Calculated properties

Ti8C5 (space group R-3m), point defect Al(Ti) (3-fold site), sublattice concentration 1/16
functional: DFT-PBEsol
density of states within about 0.4 eV of the Fermi level: 0.482 states/eV per atom

Pd5LaCaAs2 (space group P4/mmm)
functional: rev-vdW-DF2
density of states within about 0.4 eV of the Fermi level: 0.335 states/eV per atom

Zr4ScSe8 (space group R-3m), neutral point defect C(i), 26 atoms per supercell
functional: DFT-PBEsol
density of states within about 0.4 eV of the Fermi level: 0.331 states/eV per atom

AlGa7N6P2 (space group P3m1)
functional: DFT-r2SCAN
density of states within about 0.4 eV of the Fermi level: 0.043 states/eV per atom

CaYRhPd (space group F-43m)
functional: DFT-HSE06
density of states within about 0.4 eV of the Fermi level: 0.357 states/eV per atom

TaY4N5 (space group I4), point defect O(N) (6-fold site), sublattice concentration 1/20
functional: DFT-PBEsol
density of states within about 0.4 eV of the Fermi level: 0.231 states/eV per atom

Ba6Na2PN (space group P-3m1)
functional: DFT-r2SCAN
density of states within about 0.4 eV of the Fermi level: 0.863 states/eV per atom
energy of mixing from NaBa3N and NaBa3P in the P63/mmc structure: 29.97 meV/atom

Al5Au7 (space group C2/m), point defect Hg(Al) (12-fold site), sublattice concentration 1/15
functional: DFT-r2SCAN
density of states within about 0.4 eV of the Fermi level: 0.262 states/eV per atom

FeSi2 (space group P4/mmm), point defect Pt(Si), with 6.25% platinum
functional: BEEF-vdW
density of states within about 0.4 eV of the Fermi level: 0.390 states/eV per atom

NiRh2Ti (space group P4/mmm), point defect Cu(Ni), sublattice concentration 1/8
functional: DFT-PBEsol
density of states within about 0.4 eV of the Fermi level: 0.875 states/eV per atom

Re4YSi2 (space group P42/mnm)
functional: r2SCAN+SOC
density of states within about 0.4 eV of the Fermi level: 0.440 states/eV per atom

ZnAgMg2Ba (space group I4mm), point defect Cd(Ag), sublattice concentration 1/9
functional: DFT-r2SCAN
density of states within about 0.4 eV of the Fermi level: 0.639 states/eV per atom

rock-salt CdO, point defect Ta(Cd), sublattice concentration 1/16
functional: DFT (LDA)
density of states within about 0.4 eV of the Fermi level: 0.095 states/eV per atom

La6GeTe3S2 (space group C2/m), point defect I(Te) (site 2 of 2), sublattice concentration 1/9
functional: DFT (LDA)
density of states within about 0.4 eV of the Fermi level: 0.427 states/eV per atom

W3NbS7Se (space group Cm), neutral point defect S(i), 24 atoms per supercell
functional: vdW-DF3-opt1
remark: doubtful: the cells may differ in a second way, such as a distortion that only some of them made, so their differences needn't come from the stated change
density of states within about 0.4 eV of the Fermi level: 0.235 states/eV per atom

Ag2PdY3 (space group P4/mmm), point defect Ni(Pd), sublattice concentration 1/4
functional: vdW-DF-C09
density of states within about 0.4 eV of the Fermi level: 0.781 states/eV per atom

Nb3Ir (space group Pm-3n), Pb substituting for Ir, 1 in 8
functional: DFT-PBEsol
density of states within about 0.4 eV of the Fermi level: 0.831 states/eV per atom

Au15Pt (space group P-6m2), neutral point defect V(Au) (site 5 of 5), 32 atoms per supercell
functional: DFT-r2SCAN
density of states within about 0.4 eV of the Fermi level: 0.312 states/eV per atom

La2Ca3 (space group R-3m), neutral point defect H(i), 35 atoms per supercell
functional: DFT-r2SCAN
density of states within about 0.4 eV of the Fermi level: 1.239 states/eV per atom

Al4Pd2RhLa (space group R-3m)
functional: DFT-PBEsol
density of states within about 0.4 eV of the Fermi level: 0.486 states/eV per atom

InMgSr4Ba2 (space group P4mm)
functional: DFT-HSE06
density of states within about 0.4 eV of the Fermi level: 0.845 states/eV per atom

Y4SbAsSe2 (space group P2/m), neutral point defect V(Y) (next to 2 As, 1 Sb and 3 Se), 32 atoms per supercell
functional: DFT-r2SCAN
density of states within about 0.4 eV of the Fermi level: 0.283 states/eV per atom

PbTa2K3O9 (space group P-3m1), point defect Y(K) (site 1 of 2), sublattice concentration 1/6
functional: DFT-PBEsol
density of states within about 0.4 eV of the Fermi level: 0.000 states/eV per atom

Zn13Au3 (space group Amm2), neutral point defect V(Zn) (site 3 of 7), 32 atoms per supercell
functional: DFT-r2SCAN
remark: doubtful
density of states within about 0.4 eV of the Fermi level: 0.239 states/eV per atom